formula & space group & method & remark & result \\
\hline
HfMoGe2 & R-3m & DFT-PBEsol & - & density of states within about 0.2 eV of the Fermi energy 0.592 states/eV per atom; mean Fermi speed 3.057 10⁵ m/s; VRH shear modulus G 48.80 GPa; polycrystalline Young's modulus (Hill) 131.9 GPa; elastic constant C$_{11}$ 215.1 GPa; elastic constant C$_{12}$ 99.41 GPa \\
HfFeIrZn & No. 216 & DFT-PBEsol & - & lowest zone-center optical phonon frequency (negative if imaginary) 158.5 cm^-1 \\
Li2HfI6 & R-3 & PET-OMAD-S+D3(BJ) (machine-learned potential) & without LO-TO splitting & highest-frequency Γ mode without LO–TO splitting 274 cm^-1 \\
Sc2YAl2N5 & R3m & DFT-HSE06 & - & cell volume per atom 10.7 Å³ per atom \\